Computed values

Task: estimate the DFT-r2SCAN result for Ni4 Ta1 Ti1 (#123).
Answer: real relative permittivity (n² − k²) at 633 nm 20 and absorptive part ε_2 of the complex permittivity for 633 nm light 16

Q: What does DFT-r2SCAN give for Ba2 K1 O6 Re1 (#14)?
A: The electron density-of-states effective mass is 1.8 m_0, the effective density of states in the conduction band at 300 K is 6e+19 per cm³, the energy offset of the second conduction band from the first is 0.00 eV, the effective hole mass is 7.4 m_0, the valence-band density-of-states effective mass is 12 m_0 and the effective density of states in the valence band at 300 K is 1.1e+21 per cm³.